Computed values

crystal, symmetry, system, method, remark, result, expt.
"GaAs–40% AlAs solid solution with 10^19 cm⁻³ Be doping, grown at 900 °C (anion share 0.7)", -, -, HSE (33% exact exchange) defect energies in mass action, "in holes, at the solubility limit", base-10 logarithm of the doping limit per cm³ 19.64, -
LaPt2Ge2, P4/nmm, (100) surface, r²SCAN, -, work function Φ 4.06 eV, -
δ-TaN, Fm-3m, -, r2SCAN+rVV10, -, formation energy from the elements -1.05 eV atom⁻¹, TaN (hexagonal): formation enthalpy -251 kJ/mol (298 K)
perovskite ZnKF3, Pm-3m, -, HSE06, -, calculated electronic band gap 6.36 eV, -